DFT results

formula & symmetry & functional & calculated minimum direct band gap [eV] \\
\hline
YScAlN$_{3}$ & P3m1 & LAK & 2.166 \\